| crystal | case | method | remark | initial-state part of the Ni 2p3/2 shift (relative to Ni bonded to 4 C in gaseous Ni(CO)4) [eV] |
|---|---|---|---|---|
| silanol-terminated SiO2 (α-cristobalite, (101) face) with 4.9 single ≡Si–OH sites per nm² | Ni atom (in HNiS; bonded to S, and to 2 O of the surface) of the adsorbed product of the step O-Ni(C5H5)* + H2S → O-Ni(SH)* + CpH (earlier: NiCp2 binds at O-H and loses Cp as CpH), surface coverage 0.61 nm⁻² | r2SCAN ΔSCF on r2SCAN+rVV10 geometries | not checked against measurements; the product may have lower forms; about the mean of a spin-split line; functionals disagree widely; less sure for a transition metal in a compound | 0.31 |